Calculated properties

crystal; space group; functional; remark; mixing energy relative to AlSCl and AlSeCl in the C2/m structure [meV/atom]
triclinic Al2SeSCl2; P-1, triclinic; vdW-DF-cx; doubtful: it includes the strain energy of another functional's geometry; 0.801